{"compound": "GeFCl + Cl⁻ channel of DEA to gaseous GeFCl2", "method": "ωB97M-V//ωB97X-D3(BJ)", "remark": "not checked against measurements", "thermochemical onset at 0 K [eV]": -1.84}
{"compound": "vacuum-separated Hf0.5Zr0.5O2 (100) slab containing 12 cation planes and constructed from the non-centrosymmetric orthorhombic structure (space group Pca2_1)", "system": "polar axis along c, alternating Hf and Zr planes, clean surfaces", "method": "r²SCAN+rVV10", "remark": "this method missed its lab check", "deviation of the cation interplanar spacing d_7,8 from its bulk value (planes indexed from the surface with positive polarization charge) [%]": 0.1, "deviation of the cation interplanar spacing d_8,9 from its bulk value (planes indexed from the surface with positive polarization charge) [%]": 0.1, "deviation of the cation interplanar spacing d_9,10 from its bulk value (planes indexed from the surface with positive polarization charge) [%]": 0.3, "deviation of the cation interplanar spacing d_10,11 from its bulk value (planes indexed from the surface with positive polarization charge) [%]": 0.8, "deviation of the cation interplanar spacing d_11,12 from its bulk value (planes indexed from the surface with positive polarization charge) [%]": 1.5}
{"compound": "gas-phase reaction SiCl(CH3)3 + SiH3OH → Si(CH3)3(OSiH3) + HCl", "system": "second reactant: a molecular model of a lone silanol, in its smallest model; surface modeled: silica", "method": "PBE0-D3(BJ)//ωB97X-D3(BJ)", "remark": "not checked against measurements", "H(TS) − H(separated reactants) at 298 K on the singlet (S = 0) surface [kJ mol⁻¹]": 101.1}
{"compound": "Hf2Si", "space_group": "I4/mcm, No. 140", "system": "Cl interstitial defect", "method": "RPBE + defect scattering theory", "remark": "not checked against measurements", "orientationally averaged specific residual resistivity (dilute limit) [μΩ cm per at.%]": 43.9}
{"compound": "CH2CHCHC adsorbed at the Al-terminated γ-TiAl(110) surface", "method": "r²SCAN+rVV10//rev-vdW-DF2", "remark": "the same calculation in rev-vdW-DF2 missed its lab check; the slab's lower magnetic state isn't used", "E_f (vs. CH4(g), H2(g)) [eV]": 4.45}
{"compound": "beta-Ga2O3", "space_group": "C2/m, No. 12", "system": "Rh-for-Ga substitution, lowest-energy configuration for each charge state", "method": "DFT (r2SCAN)", "remark": "the supercell may bias an open shell's anisotropy; not checked against measurements", "lowest principal value of the force dipole tensor at defect charge q = +2, Fermi level at the top of the valence band (positive when it dilates the crystal) [eV]": 0.5, "elastic dipole P_mid (intermediate eigenvalue, positive for outward expansion of the crystal), charge +2, E_F = VBM [eV]": 3.4, "maximum principal elastic dipole, charge +2, E_F − E_VBM = 0 (positive for expansion) [eV]": 4.1}
{"compound": "hexagonal RhB", "system": "after r2SCAN structural relaxation", "method": "HSE06 + Boltzmann transport with a constant mean free path", "remark": "the same calculation in r2SCAN missed its lab check; a component's sign depends on the scattering that is assumed", "low-field Hall coefficient R_0 for H ∥ a at T = 295 K [×10⁻¹⁰ m³/C]": 1.52, "low-field ordinary Hall coefficient R_H at 295 K for B ∥ c [×10⁻¹⁰ m³/C]": 0.622, "ordinary R_H at 295 K (low-field limit, directional average, negative if electron-like) [×10⁻¹⁰ m³/C]": 1.22}
{"compound": "gas-phase reaction Ta(OMe)5 + HF → TaF(OMe)4 + MeOH", "method": "r²SCAN-D4//PBE0-D3(BJ)", "remark": "not checked against measurements", "reaction enthalpy ΔH_r at T = 298 K [kJ mol⁻¹]": -47.7}
{"compound": "Si-site Mn at the (110) twin boundary in NiSi (MnP structure type)", "system": "one segregated atom for every 0.68 nm² of boundary", "method": "DFT (r2SCAN)", "remark": "not checked against measurements", "E_seg at the most stable segregation site, relative to a substitutional site in bulk NiSi (negative if bound) [eV]": -0.71}
{"compound": "alpha-Al2O3", "space_group": "R-3c, No. 167", "system": "Ce-for-Al substitution, +1 charge state, 1 × 10²⁰ defects per cm³, excluding scattering by free carriers, isotropic average", "method": "HSE06 (partly with r²SCAN force constants) + T-matrix and Boltzmann transport", "remark": "the same calculation in r2SCAN missed its lab check on dopants that give free carriers; may not be converged in the phonon mesh", "lattice thermal conductivity κ_L at 300 K in the mass-only approximation for defect scattering [W/(m K)]": 27.9}
{"compound": "4H-SiC (space group P6₃mc) with 1.56% of the Si atoms replaced by Bi (7.6×10²⁰ cm⁻³)", "system": "neutral dopant in a periodic supercell, quasi-cubic site with 4 C neighbors, undoped r2SCAN lattice parameters, 3m site symmetry, without SOC", "method": "TASK on r²SCAN geometries", "remark": "not checked against measurements; another form is close in energy, and other methods may prefer it", "calculated mean energy of the Bi s level in the gap (above the valence band edge) [eV]": 2.87, "calculated bottom of the Bi s level in the gap (above the valence band edge) [eV]": 2.46, "calculated top of the Bi s level in the gap (above the valence band edge) [eV]": 3.09, "filling of the Bi s level in the gap [%]": 49, "share on Bi of the Bi s level in the gap [%]": 31}
{"compound": "interfacial Ti in the Cu(111)/Al2O3(0001) coincidence interface (alpha polymorph of Al2O3, O-terminated)", "system": "most stable interstitial site, solute density one per 0.72 nm², cells matched 13:4 at the surfaces, in-plane twist 13.9°, Al2O3 strains -4.2% and -4.2%", "method": "DFT (r2SCAN)", "remark": "not checked against measurements; an idealized interface, with no sites tried inside the Al2O3; a lower, rearranged form isn't counted; the host has moments that may be an artifact", "ΔE_seg (bulk Cu substitutional reference, negative = exothermic segregation) [eV]": -5.32}
{"compound": "low-density amorphous InGaZnO4 (5.24 g/cm³)", "system": "O atom (bonded to 1 In and 3 Zn at 1.93 to 2.31 Å), non-defective cell, melt-quench realization 8", "method": "r²SCAN with semicore states", "remark": "such values missed their lab check; a learned potential made the glass", "¹⁷O quadrupole coupling constant (C_Q) [MHz]": 1.68}
{"compound": "amorphous TiO2 film surface with an areal OH density of 4.1/nm²", "system": "reaction SiMe2(NMe2)2 → SiMe2(NMe2)* + NMe2* (SiMe2(NMe2)2 = bis(dimethylamino)dimethylsilane), 1.46 nm² of surface per supercell", "method": "HSE06-D3(BJ)//r²SCAN+rVV10", "remark": "not checked against measurements; one patch of a glass that a learned potential made", "energy change from isolated reactants to adsorbed products, surface annealed [eV]": -1.61}
{"compound": "reaction AlH2(Cp)* → AlH2* + (Cp)* on Al-terminated θ-CuAl2(001)", "method": "harmonic transition-state theory on optB88-vdW//rev-vdW-DF2", "remark": "the same calculation in rev-vdW-DF2 missed its lab check on barriers", "log₁₀ of the forward rate constant k_f (s⁻¹) at 200 °C": 10.2, "log₁₀ of the forward rate constant k_f (s⁻¹) at 300 °C": 10.3, "log₁₀ of the forward rate constant k_f (s⁻¹) at 400 °C": 10.4, "common logarithm of the rate constant of the back reaction in s⁻¹ per site, at 300 °C and unit coverages": 9.0, "base-10 logarithm of the reactive sticking coefficient at 300 °C": 0.0}
{"compound": "gaseous W(PF3)", "system": "name: (trifluorophosphine)tungsten", "method": "r²SCAN-D4//ωB97X-D3(BJ)", "remark": "not checked against measurements; a ground state's spin is unsure", "VEA [eV]": 1.01, "adiabatic electron affinity [eV]": 1.32}
{"compound": "acetylacetone (enol) adsorbed on Si(100)-(2×1), with one NH2 and one H on each dimer, and every NH2 on the same side of the row", "system": "not dissociated, surface concentration 0.85E14 cm-2", "method": "RPBE-D3//r²SCAN+rVV10", "remark": "not checked against measurements; at best metastable, as a reacted form is lower in r2SCAN+rVV10", "adsorption energy (negative if bound) [eV]": -0.54}
{"compound": "wurtzite ZnO", "space_group": "P63mc", "system": "Li on Zn's site next to a vacancy of O, in its lowest form at each charge", "method": "hybrid DFT (HSE06)", "remark": "not checked against measurements", "shift of the defect formation energy on -1.5% hydrostatic volume change, q = -1, Fermi level pinned at the valence band maximum [meV]": -140, "shift of the defect formation energy on +1.5% hydrostatic volume change, q = -1, Fermi level pinned at the valence band maximum [meV]": 118, "ΔE_form (-2% biaxial strain, (001) plane, q = -1, E_F at VBM) [meV]": -197, "strain-induced shift in formation energy for the lowest-energy defect orientation, uniaxial stress along [100], -1% strain, q = -1, E_F = E_VBM [meV]": -66, "strain-induced shift in formation energy for the lowest-energy defect orientation, uniaxial stress along [100], +1% strain, q = -1, E_F = E_VBM [meV]": -6}
{"compound": "Cu2O(100) with 5.6 bridging OH per nm² (a model of copper's native oxide)", "system": "reaction O-H* + Ru(tmm)(CO)3 → O-Ru(CO)3(tmm·H)* (Ru(tmm)(CO)3 = tricarbonyl(trimethylenemethane)ruthenium), 1.43 nm² cell", "method": "HSE06-D3(BJ)//r²SCAN+rVV10", "remark": "r2SCAN+rVV10 missed its lab check on barriers", "ΔE‡ (from the adsorbed state) [eV]": 1.12, "E_TS relative to the separated reactants [eV]": 0.31}
{"compound": "gas-phase reaction SiCl2(CH3)2 → C2H6 + SiCl2", "method": "optB88-vdW//PBE0-D3(BJ)", "remark": "not checked against measurements", "reaction enthalpy Δ_rH at T = 298 K [kJ mol⁻¹]": 189.7}
{"compound": "WO3(001) (monoclinic, clean surface)", "system": "ordered monolayer of the sulfonic acid C6H6O3S (R-SO3H → RSO3* + H*, R = phenyl, H* on a surface anion), packing density 1.84 molecules/nm², 1 per supercell", "method": "rev-vdW-DF2", "remark": "this kind of calculation missed its lab check; such changes were mostly too negative; protons moved, so the layer isn't quite the equation's product", "ΔΦ (vacuum level shift, no band bending) [eV]": -1.44}
{"compound": "RuAl", "space_group": "Pm-3m, No. 221", "system": "surface step with line direction [001] on the (110) plane, (430) vicinal, 14.7 Å terraces, step height 1 layer, no reconstruction, 2nd-lowest-energy edge termination (PBEsol, midpoint μ), min. CN = 8 at Ru, Al deficit 0.5 atoms/period vs bulk + terraces", "method": "DFT (PBEsol)", "remark": "the same calculation in r2SCAN+rVV10 missed its lab check; the unreconstructed terrace may be unstable against steps", "formation energy per step period at the center of the chemical potential range bounded by the pure elements [meV]": 1312, "ledge energy per unit length at the centre of the chemical potential window set by the pure elements [meV/Å]": 440.7, "step energy per repeat unit under Ru-rich conditions (Δμ_Ru = 0 relative to elemental Ru) [meV]": 1005, "step energy per repeat unit under Al-rich conditions (Δμ_Al = 0 relative to elemental Al) [meV]": 1619}
{"compound": "gas-phase dissociative electron attachment e⁻ + SiMe(NMe2)3 → SiMe(NMe2)2 + NMe2⁻", "method": "r²SCAN-D4//ωB97X-D3(BJ)", "remark": "not checked against measurements", "thermochemical onset at 0 K [eV]": 3.39}
{"compound": "B1 MgO", "system": "P-for-O substitution, lowest-energy configuration for each charge state", "method": "DFT (r2SCAN)", "remark": "not checked against measurements", "ε(0/-1) − E_v [eV]": 2.49, "pressure dependence of the (0/-1) level above E_V, d(E_T − E_V)/dP [meV/GPa]": 24, "pressure coefficient of E_C − ε(0/-1) [meV/GPa]": 37}